Calculated properties

* Cu7La10O22 [Cmmm]: r2SCAN+U+rVV10 largest local moment 0.61 μ_B, saturation magnetization 0.00 T, energy change from FM to the most stable non-FM ordering -161 meV per magnetic atom
* Ti7Ge16WO48 [P1]: HSE06 volume per atom 13.0 Å^3/atom
* Co2O6SbTa [P21]: r2SCAN+U+rVV10 total magnetic moment per atom 0.00 μ_B/atom
* As2RaSn(110) surface [I4/mcm]: r2SCAN+rVV10 ionization energy 2.10 eV
* ErHfN2 [P63/mmc]: r2SCAN volume per atom 12.6 Å^3/atom
* K3BP2 [P4/mbm]: r2SCAN total magnetic moment per atom 0.00 μ_B/atom
* Mg11O48PdW12 [P2]: r2SCANh volume per atom 10.9 Å^3/atom
* F8PbSn [C2/m]: r2SCAN+rVV10 calculated bandgap energy 2.69 eV
* InN3SnZn [Cc]: r2SCAN+rVV10 E_f -0.14 eV per atom
* LaO(NO3) [P-62c]: HSE06 calculated minimum direct band gap 3.27 eV, calculated band gap with SOC 3.13 eV
* Ni6SiSn2 [P-62m]: r2SCAN E_f -0.23 eV per atom
* MnPV(110) surface [P4/nmm]: r2SCAN+rVV10 specific surface energy 1.97 J/m^2
* GaHO4Te [P21/m]: the RPA on parting layers (on PBEsol's orbitals, with vdW-DF-cx's spacing and relaxation) RPA interlayer binding energy 37.6 meV Å⁻²
* MoAs2Se [P-1], (001) surface: r2SCAN+rVV10 work function Φ 4.65 eV
* calcium pyroantimonate [Imma]: HSE06 calculated bandgap energy 3.78 eV; vs lab value: band gap 3.6 eV (powder)
* N2PbZr3 [P-6m2]: r2SCAN volume per atom 16.0 Å^3/atom